Simulation summary

formula & space group & case & functional & remark & top zone-centre optical mode [cm-1] \\
\hline
CdLi$_2$I$_4$ & I$\bar{4}$2m, no. 121 & - & PET-OMat-S (machine-learned potential) & without LO-TO splitting & 267 \\
HfSi$_2$GeS$_8$ & Cmm2, no. 35 & - & MACE-MPA-0 (machine-learned potential) & without LO-TO splitting & 359 \\
ScMgSi$_2$ & P4/mmm, no. 123 & - & HISS & without LO-TO splitting & 334 \\
inverse perovskite InTi$_3$N & - & uniaxial strain ε = +1.5% along [001] & PBEsol & without LO-TO splitting & 616 \\